With rev-vdW-DF2, we obtain for the HfS2/HfS2 bilayer in AbC CbA registry with the top layer rotated in plane by 180° (ε_biaxial = -4%, registry given bottom first, anions in caps) (remark: not checked against measurements; sensitive to the choice of valence shells) a relative stacking energy (AbC AcB set to zero) of 58.48 meV per unit cell and an interlayer distance between facing atomic planes of 3.441 Å.
With r²SCAN+rVV10, we obtain for AlEt3 adsorbed on Mo(110), with half a layer of O in threefold hollows (2×1) (molecularly adsorbed at 0.89 per nm²) (remark: at best metastable, as a reacted form is lower in r2SCAN+rVV10) a minimum C-Mo distance between adsorbate C and surface Mo of 2.57 Å, a minimum H-Mo distance between adsorbate H and surface Mo of 2.01 Å, a minimum Al-O distance between adsorbate Al and surface O of 1.86 Å, a maximum adsorption-induced Al–C bond length change of 0.102 Å and a maximum adsorption-induced C–H bond length change of 0.044 Å.
With ωB97M-V//ωB97X-D3(BJ), we obtain for gaseous WSF⁺ (cation of: fluorosulfidotungsten) a spin degeneracy of the electronic ground state of 3.
Calculations on the aqueous cleavage of the Ge-H bond of GeH(SiH3)F-H (a cluster model of SiGe) by OH⁻ (3 further explicit waters, etchant at 1 mol/L, associative path) with DLPNO-CCSD(T)/CBS//B3LYP-D4 plus ωB97M-V/SMD solvation (remark: this method missed its lab check; no saddle was found, so a constrained structure stands in for it) yield a G(TS1) − G(separated reactants) for Ge–O formation at 25 °C of 41.9 kJ/mol.
Calculations on a shorted capacitor of wurtzite Al0.67Sc0.33N (0001) between Al(111) electrodes (8 cation planes thick, ordered alloy with zigzag chains of the rarer cation, fcc Al strained to fit the film, abrupt single-domain model, with 2/3 N added for each outermost cation at its top interface) with TASK on r²SCAN+rVV10 geometries (remark: not checked against measurements; an electrode reconstructed; such voltages were far off in lab checks, mostly with the wrong sign) yield a built-in voltage V_bi (top minus bottom electron barrier, D = 0) of -0.03 V.
With transition-state theory on HSE06-D3(BJ)//r²SCAN+rVV10, we obtain for triisobutylaluminium adsorbed on amorphous SiO2 surface bearing 4.1 OH groups per nm² (1.45 nm² supercell, gas pressure 10 Pa) (remark: not checked against measurements; one patch of a glass that a learned potential made; the slab has a lower form) a log10 of the equilibrium fractional coverage by the intact molecule at 250 °C, ignoring reactions of -1.2.
With PBEsol, we obtain for Pt_n (n = 6) on O-precovered Ru(0001) (¼ ML O in hcp hollows, 2×2 periodicity) (putative global minimum, unreacted with the surface) (remark: the same calculation in r2SCAN+rVV10 missed its lab check; a larger cell may hold a lower, longer shape; rests on an intact structure that is metastable against reacting with the surface; the program warned about an electronic state) an E_bind per atom, free-atom reference (positive = stable) of 5.63 eV.
With DD-PBE0 on HSE06 geometries, we obtain for the Si_Zn–Vac_Zn complex in zinc oxide (ZnO) (charge +1, spin 1/2, about C1 symmetry, nucleus: Si with 4 O at 1.62 to 1.67 Å, part of the defect, 5.28 Å from the atom with the most spin) an atomic spin population (Voronoi partitioning) of 0.000 electrons.
Calculations on an In atom (bonded to 6 O; 3.74 Å from the defect) at an O vacancy holding two H (charge 0; as two H on metals; the missing O was bonded to 1 In, 1 Ga and 2 Zn; nearest metals In at 1.9 Å, Zn at 2.4 Å, Zn at 2.4 Å, Ga at 2.7 Å and Zn at 3.4 Å) in amorphous In-Ga-Zn oxide (In:Ga:Zn = 1:1:2) with HSE06 on r²SCAN geometries (remark: such values missed their lab check, which had only other elements; a learned potential made the glass; includes a lasting rearrangement of the glass) yield a QCC C_Q for In-115 of 213 MHz.
Calculations on a vacancy of Ga next to interstitial H in zinc-blende GaAs (F-43m) (charge -1, spin 1/2, about Cs symmetry, nucleus: H with 1 As at 1.51 Å, part of the defect, 2.86 Å from the atom with the most spin) with HSE06 (remark: probably depends on the cell's size) yield a ¹H principal hyperfine coupling constant (smallest in magnitude) of 0.74 MHz, a ¹H principal hyperfine coupling constant (intermediate in magnitude) of 2.24 MHz and a largest-magnitude principal value of the ¹H hyperfine tensor of -2.63 MHz.
With r²SCAN molecular dynamics, we obtain for one impact of a neutral 25 eV Ar atom on fluorine-terminated silicon (100) in the 2×1 reconstruction (one F at each end of every dimer) (incident along the normal, aimed at a point 0.1 Å from the highest Si atom, on a line that passes 0.59 Å from F 1.5 Å above the top and 0.10 Å from Si at the top, slab at 0 K) (remark: not checked against measurements; one trajectory, not a mean) a reflected Ar kinetic energy of 0.75 eV, an E_out/E_in for reflected Ar of 3.0 %, a θ_f (scattered Ar, from normal) of 6 deg and an angle between the incident and final velocities of the scattered Ar of 174 deg.
With LAK on r²SCAN geometries, we obtain for an O atom (neighbours In at 2.05 Å (which has 3 O), In at 2.10 Å (6 O), In at 2.19 Å (6 O); 3.58 Å from the defect) at an O vacancy holding one H (charge 0; as H on metal; the missing O was bonded to 2 In and 2 Zn; nearest metals In at 2.0 Å, Zn at 2.0 Å, In at 2.2 Å, Zn at 2.7 Å and Ga at 3.6 Å) in amorphous In-Ga-Zn-O (In:Ga:Zn = 5:1:6) (remark: not checked against measurements; a learned potential made the glass; this form is never the stable one in HSE06) a ¹⁷O a_iso of -38.9 MHz, a principal ¹⁷O HFCC (smallest in magnitude) of -26.3 MHz, a ¹⁷O hyperfine principal value (intermediate in magnitude) of -26.6 MHz and a largest-magnitude principal component of the oxygen-17 hyperfine interaction of -63.7 MHz.
Calculations on a single gas-phase pair of neutral B and Hg atoms (most stable electronic state found within the spin-unrestricted approach) with scalar-relativistic r²SCAN yield a ⟨S²⟩ at 0.2 Å of 0.76, a ⟨S²⟩ at 0.25 Å of 0.76, a ⟨S²⟩ at 0.3 Å of 0.76, a ⟨S²⟩ at 0.35 Å of 0.76, a ⟨S²⟩ at 0.4 Å of 0.76 and a ⟨S²⟩ at 0.45 Å of 0.76.
Calculations on a Hf_Al center in ordered Ga0.125Al0.875N (Cm) (at the 4b lattice site of an ordered alloy, with 4 nitrogen neighbours averaging 1.89 Å from the site, atoms exchanged with the pure elemental phases) with HSE06 (remark: a lower state may be missing; a hybrid suits this metal reservoir poorly; not checked against measurements) yield a defect formation energy at mid-gap of 0.55 eV, a lowest-formation-energy charge state at midgap of 1 e, an E_f(q = +1, E_F = E_VBM) of -2.06 eV, an E_f(q = 0, E_F = E_VBM) of 2.69 eV and an E_f(q = -2, E_F = E_VBM) of 13.13 eV.
With CCSD(T)//ωB97X-D3(BJ), we obtain for the gas-phase dissociative ionization e⁻ + CH2Ph → C7H6 (SMILES [CH]c1ccccc1) + H⁺ + 2 e⁻ (parent molecule: benzyl radical) (remark: not checked against measurements; a ground state's spin is unsure) a thermochemical threshold E_th(0 K) of 18.31 eV.
Calculations on H⁺ release from C2H3N3 forming C2H2N3⁻ in aqueous medium (ligand, in any protonation state: 1,2,4-triazole) with ωB97M-V/C-PCM//B3LYP-D4 with no outer waters and a literature proton hydration energy (remark: the same calculation in ωB97M-V/SMD missed its lab check) yield a pKa (25 °C) of 13.1.